First-principles data

Q: What does DFT (PBEsol) give for Ta₂In [I4/mmm]?
A: The V/N is 18.8 Å³/atom.

Task: estimate the DFT (LDA) result for InBr2Cl [C2] (remark: doubtful: it includes the strain energy of another functional's geometry).
Answer: ΔE_mix vs. C2/m InCl₃ and C2/m InBr₃ 1.828 meV per atom